{"formula": "Nb3GaN", "sg": "Cmcm", "xc": "r2SCAN+SOC", "ΔH_f [eV/atom]": -0.81}
{"formula": "orthorhombic Sn₂H₆Cl₅SeTa", "sg": "#36", "xc": "HSE06+D3", "theoretical density [g/cm^3]": 3.221, "average nearest-neighbor distance ⟨d_NN⟩ [Å]": 2.004, "cell length a [Å]": 8.986, "b-axis length [Å]": 14.03, "lattice parameter c [Å]": 11.13, "mean distance between the tin site and the 3 closest atoms [Å]": 1.692}